Calculated properties

PBEsol predicts that intermetallic TaRuCo [P63/mmc] (external pressure of 3 GPa) has a DOS within ~0.2 eV of EF of 0.652 states/eV per atom. rev-vdW-DF2 gives InBi [P4/nmm] (+2.4% biaxial strain in the (001) plane, other dimensions held) (remark: doubtful) a DOS within ~0.2 eV of EF of 0.327 states/eV per atom. r²SCAN+SOC gives the molybdenum tin nitride Mo2SnN [P63/mmc] a DOS within ~0.2 eV of EF of 0.748 states/eV per atom. HSE06 gives Ti2C (dititanium carbide) [P42/mnm] a DOS within ~0.2 eV of EF of 0.443 states/eV per atom. LDA gives intermetallic NbIrCo [P63/mmc] (external pressure of 8 GPa) a DOS within ~0.2 eV of EF of 0.737 states/eV per atom. TM gives epsilon-Au3In (under uniaxial strain of -3% in the [001] direction) a DOS within ~0.2 eV of EF of 0.321 states/eV per atom and a uniaxial stress (tension positive) of -2.121 GPa. SCAN gives the barium titanium tin sulfide Ba2TiSnS6 [Fm-3m] a DOS within ~0.2 eV of EF of 0.186 states/eV per atom. r²SCAN-L predicts that the palladium platinum antimonide PdPt2Sb2 [R-3m] (under uniaxial strain of +1% in the [1-100] direction) has a DOS within ~0.2 eV of EF of 0.379 states/eV per atom.